Compound & Symmetry & System & Method & Remark & Result \\
\hline
InSbSe3 & #36 & -3% uniaxial strain along [100] & rVV10 & - & strain-induced change in total energy 5.179 meV per atom; uniaxial tensile stress (negative in compression) -2.031 GPa \\
BaTeSe2 & P4mm & -1% biaxial strain in the (001) plane & BEEF-vdW & - & strain-induced change in total energy 2.619 meV per atom; half-trace of the in-plane stress tensor (compression negative) -1.279 GPa \\
GeSi4C4Sn & I-4 & +0.75% uniaxial strain along [001] & vdW-DF2 & - & strain-induced change in total energy 0.506 meV per atom; uniaxial tensile stress (negative in compression) 1.610 GPa \\
sulfur (S) & #154 & +1.5% uniaxial strain along [0001], other dimensions held & DFT-LDA & doubtful: it relaxed to a cell whose proportions differ from the given one's by over 8% & strain-induced change in total energy 2.171 meV per atom; uniaxial tensile stress (negative in compression) 2.158 GPa \\
Ru2ZrSi & #225 & -3% uniaxial strain along [001], other dimensions held & r²SCAN & - & strain-induced change in total energy 19.45 meV per atom; uniaxial tensile stress (negative in compression) -14.36 GPa \\
TiSi3C4 & #38 & -2% biaxial strain in the (001) plane & mBEEF & - & strain-induced change in total energy 10.41 meV per atom; half-trace of the in-plane stress tensor (compression negative) -7.772 GPa \\
CoTi3 & #71 & +4.5% shear strain between [100] and [001] & CHGNet 0.3.0 (machine-learned potential) & - & strain-induced change in total energy 3.219 meV per atom; shear stress τ 1.644 GPa \\
AuLiH2 & #166 & -3% uniaxial strain along [11-20], other dimensions held & MACE-MPA-0 (machine-learned potential) & - & strain-induced change in total energy 1.180 meV per atom; uniaxial tensile stress (negative in compression) -1.162 GPa \\
BiSrCsBr6 & #149 & +0.8% biaxial strain in the (11-20) plane & GGA-PBEsol & - & strain-induced change in total energy 0.155 meV per atom; half-trace of the in-plane stress tensor (compression negative) 0.072 GPa \\
3C-silicon carbide & #216 & +1.5% biaxial strain in the (110) plane, other dimensions held & GGA-PBEsol & - & strain-induced change in total energy 8.248 meV per atom; half-trace of the in-plane stress tensor (compression negative) 8.266 GPa \\
tetragonal WO3 & P4/ncc & -3% uniaxial strain along [110] & PET-OMAD-S (machine-learned potential) & - & strain-induced change in total energy 9.474 meV per atom; uniaxial tensile stress (negative in compression) -7.849 GPa \\
CuF3 & R-3c & -2.4% biaxial strain in the (10-10) plane & r²SCAN & - & strain-induced change in total energy 4.643 meV per atom; half-trace of the in-plane stress tensor (compression negative) -2.686 GPa \\